- LiCoCu₂ in P-6m2, #187: DFT (r2SCAN) calculated band gap 0.00 eV
- TlCuHg₂Te₄ in I-42m, #121: DFT (r2SCAN) calculated band gap 0.00 eV
- LuBi₂O₄Br in P4/mmm, #123: hybrid DFT (HSE06) calculated band gap 2.33 eV
- NaLaO₂ (sodium lanthanum oxide) in R-3m, #166: hybrid DFT (HSE06) calculated band gap 5.46 eV
- KLuOF₂ in P4/mmm, #123: DFT (PBE) calculated band gap 2.71 eV
- Tl2SeO4 in Pnma: hybrid DFT (HSE06) calculated band gap 4.72 eV
- Mn₃FeP₄ in R3, #146: DFT (PBE) calculated band gap 0.00 eV
- RbBi₂F₇ in C2, #5: DD-r2SCANH with spin-orbit coupling calculated band gap 7.96 eV